Simulation summary

crystal, system, method, remark, result
H-passivated Si(001)-(2×1) with a single Ge atom in the closest equivalent top-layer position that has no bond to the reaction site, "reaction H* + H* → H2(g) (recombinative desorption) at the two atoms of one dimer (Si-H and Si-H), 2.36 nm² surface cell", transition-state theory on HSE06-D3(BJ)//r2SCAN+rVV10, r2SCAN+rVV10 missed its lab check on barriers, log10[k(400 °C)/s⁻¹] -5.9; log10[k(600 °C)/s⁻¹] -1.5; log10[k(800 °C)/s⁻¹] 1.3; log10[k(1000 °C)/s⁻¹] 3.3
"OH-terminated α-cristobalite SiO2(101), 4.9 single SiOH/nm²", "reaction O-Hf(NEtMe)3* → O-Hf(NEtMe)(NMeCHMe)* + HNEtMe (hydrogen transfer between ligands; following O-H* + Hf(NEtMe)4 → O-Hf(NEtMe)3* + HNEtMe; the grafted Hf is bonded to one O and one OH of the surface), 1.63 nm² surface cell", transition-state theory on rev-vdW-DF2//r2SCAN+rVV10, not checked against measurements; the products lie above the transition state, log10[k(100 °C)/s⁻¹] -4.0; log10[k(200 °C)/s⁻¹] -0.4; log10[k(300 °C)/s⁻¹] 2.0; log10[k(400 °C)/s⁻¹] 3.6
"Si(100)-(2×1), with one H on each dimer atom", "etch step (*Ge)2(*SiH)SiF + HF(g) + H2O(g) → (*Ge)2SiF2 + *SiH2 + H2O(g) (HF breaking the Si-Si dimer bond, with H2O as the proton's relay; Ge in place of two of the site's Si neighbours), 1.18 nm² cell", transition-state theory on r2SCAN+rVV10, this method missed its lab check on barriers, log10(k/s⁻¹) from the adsorbed state at 25 °C -5.0; log10(k/s⁻¹) from the adsorbed state at 250 °C 1.9; log10(k/s⁻¹) from the adsorbed state at 600 °C 5.5